| Crystal | Symmetry | System | Method | Remark | Result |
|---|---|---|---|---|---|
| monoclinic CuSn2As3 | Cc, no. 9 | (010) facet, 18.7 Å thick film | MACE-MPA-0 (machine-learned potential) | - | surface energy per unit area 0.42 J m⁻² |
| trigonal HfTe2 | P-3m1, no. 164 | Ta substitutional on Hf, 11.1% Ta doping, -2.4% biaxial strain in the (0001) plane | LDA | - | average DOS within approximately ±0.4 eV of the Fermi level 0.351 states/eV per atom |
| rhombohedral MnCo4Te6 | R-3, no. 148 | - | PET-OMat-S (machine-learned potential) | not the ground state | G_Hill 35.41 GPa; Hill-averaged Young's modulus 92.23 GPa; elastic stiffness constant C11 127.8 GPa; elastic stiffness constant C12 50.25 GPa; elastic stiffness constant C13 60.89 GPa; elastic stiffness constant C33 102.2 GPa |
| YIrGe | Pnma | neutral Ge vacancy, 24-atom cell, from the pure elements | PBEsol | - | defect formation energy 3.12 eV |
| cubic NbGaF6 | Fm-3m, no. 225 | (001) facet, 4.5 Å thick film | PBEsol | - | electron affinity 4.16 eV |
| tetragonal SrCo2C2 | I4/mmm, no. 139 | Ni substitutional on Co, on 1 of 10 sublattice sites | r2SCAN | - | unit-cell parameter a 3.351 Å; lattice parameter c 10.92 Å; avg. dopant–NN distance (4 neighbors) 1.976 Å; change in average atomic volume 0.112 % |
| K2CuVSe4 | Fddd | (100) surface, 6.9 Å film | HISS | doubtful: the run may have ended in a false, metastable or unconverged electronic or spin state | maximum atom-resolved spin moment 2.389 μB |
| tetragonal Co2NiB | I-4, no. 82 | - | r2SCAN | - | average DOS within approximately ±0.4 eV of the Fermi level 0.698 states/eV per atom; spin polarisation near the Fermi level -49.15 %; maximum atom-resolved spin moment 1.795 μB |
| tetragonal HfZrTa2Si2 | I4mm, no. 107 | - | r2SCAN | - | average DOS within approximately ±0.2 eV of the Fermi level 0.436 states/eV per atom |
| tetragonal Fe4RhPd4 | I4/mmm, no. 139 | neutral Pd-on-Fe antisite, 27-site supercell, all Δμ = 0 relative to the elemental phases | r2SCAN | - | defect formation energy -0.24 eV |
| orthorhombic Zn2Cd2STe3 | Cmm2, no. 35 | - | HSE06 | - | enthalpy of mixing ΔH_mix from the P-43m end members Cd4STe3 and Zn4STe3 11.14 meV atom⁻¹ |
| Y2CoAl4Ge2 | - | (001) film, about 10 Å thick (on the ordered crystal's own axes) | PBEsol+DMFT | - | long-time d-shell moment in the paramagnet (maximum over sites) 0.072 μB; maximum equal-time d-shell moment 1.309 μB; quasiparticle mass enhancement 1.035 |
| tetragonal ZrMnGe2 | P4/nmm, no. 129 | Zn substitutional on Mn, on 1 of 8 sublattice sites | r2SCAN | - | average DOS within approximately ±0.4 eV of the Fermi level 0.437 states/eV per atom; spin polarisation near the Fermi level 2.38 %; total magnetic moment per cell 25.67 μB; maximum atom-resolved spin moment 3.798 μB |
| CuAl2-type Ta2Ni | - | Ge substitutional on Ni, on 1 of 8 sublattice sites | PET-OMat-S (machine-learned potential) | - | substitutional energy -0.25 eV |
| tetragonal Fe9PtNi2 | P4/mmm, no. 123 | Ag substitutional on Fe (next to 8 Fe), on 1 of 18 sublattice sites | SOGGA | doubtful: the cells may differ in a second way, such as a distortion that only some of them made, so their differences needn't come from the stated change | total magnetic moment per cell 45.89 μB |
| tetragonal CaRuRhC2 | I-4m2, no. 119 | (100) facet, 7.4 Å thick film | HSE06 | - | calculated band gap Eg 0.00 eV |
| rhombohedral HgSiO3 | R-3c, no. 167 | - | HSE06 | - | absorption edge at α = 10 μm⁻¹ 4.693 eV; reflectance (589 nm) 11.54 %; n(589 nm) 2.029; extinction coefficient at 589 nm 0.000; n(193 nm) 2.233; extinction coefficient at 193 nm 0.476 |
| Sc3RhGaAl2Sn2 | - | (010) film, about 12 Å thick ({10-10} on the underlying hexagonal axes) | PBEsol | - | average DOS within approximately ±0.2 eV of the Fermi level 0.526 states/eV per atom |
| BaCu3S3 | Pm-3n | neutral S interstitial, 28-atom cell, from the pure elements | vdW-DF-C09 | doubtful: it includes the strain energy of another functional's geometry | defect formation energy 0.29 eV |
| trigonal NiAuAgIn2 | P3m1, no. 156 | - | MS1 | doubtful: it includes the strain energy of another functional's geometry | ΔHf -0.09 eV per atom |
| tetragonal ordered Zr0.75Ti0.25Rh | P4/mmm, no. 123 | (110) facet, 11.0 Å thick film | r2SCAN | - | surface energy per unit area 1.62 J m⁻² |
| Y3Au2Zn | - | thin (110)-oriented layer, approximately 13 Å thick | HSE06 | - | calculated band gap Eg 0.00 eV |
| Au2Ag3 | I4/mmm | Cd substituting for Ag (next to 8 Ag and 4 Au), 1 in 15 | r2SCAN+SOC | doubtful: it includes the strain energy of another functional's geometry | substitutional energy -0.28 eV |
| tetragonal ScPt6In | P4/mmm, no. 123 | Cd substitutional on In, on 1 of 4 sublattice sites | MACE-MPA-0 (machine-learned potential) | - | substitutional energy 0.75 eV |
| monoclinic InGaSe3 | Cc, no. 9 | - | r2SCAN | - | unit-cell parameter a 6.983 Å; unit cell dimension b 12.06 Å; lattice parameter c 7.003 Å; ρ_calc 5.086 g/cc; average nearest-neighbor distance 2.427 Å; lattice parameter β (conventional cell) 111.1 deg |
| tetragonal LaAu2ZnAl | I-4m2, no. 119 | (100) facet, 8.4 Å thick film | MS-PBEl | - | work function Φ 3.58 eV |
| tetragonal YRh2Ga2 | P4/nmm, no. 129 | - | LDA | - | average DOS within approximately ±0.2 eV of the Fermi level 0.512 states/eV per atom |
| NbFeS5 | P21/m | sheet, 1 layer | HSEsol | doubtful: this k-mesh is coarse for a metal | work function Φ 5.12 eV |
| tetragonal Nb6WPt | I4/mmm, no. 139 | (100) facet, 6.9 Å thick film | PBEsol | - | average DOS within approximately ±0.2 eV of the Fermi level 1.191 states/eV per atom |
| HfMoO4 | I41/amd | Bi substituting for Mo, 1 in 4 | HSE06 | doubtful: it includes the strain energy of another functional's geometry | substitutional energy 3.70 eV |
| cubic Ir2ZnAl | Fm-3m, no. 225 | (110) facet, 6.3 Å thick film | HSE06 | doubtful: it includes the strain energy of another functional's geometry | surface energy per unit area 2.37 J m⁻² |
| rhombohedral CrRuFeGe | R3m, no. 160 | - | LDA | - | maximum atom-resolved spin moment 1.936 μB |